Calculated properties

With HSE06 on r²SCAN+rVV10 geometries, we obtain for Pca2₁ Hf0.5Zr0.5O2 with 12.5% Sm on cation sites, compensated by vacancies on 3.12% of O sites (cell relaxed to zero stress, single Hf14Zr14Sm4O62 SQS, all units switched together via the tetragonal structure) (remark: not checked against measurements; the polar phase is strongly distorted; the tetragonal structure is distorted; the reversed state isn't stable) a barrier to reach the tetragonal phase of 11.8 meV per formula unit.
Calculations on Pca2₁ ZrO2 with 9.38% Be on cation sites, compensated by vacancies on 4.69% of O sites (cell relaxed to zero stress, single Zr29Be3O61 SQS, all units switched together via the tetragonal structure) with r²SCAN+rVV10 (remark: not checked against measurements; a more distorted form of the stress-free polar phase is lower; the tetragonal structure is distorted; the reversed state isn't stable) yield a barrier to reach the tetragonal phase of 11.4 meV per formula unit.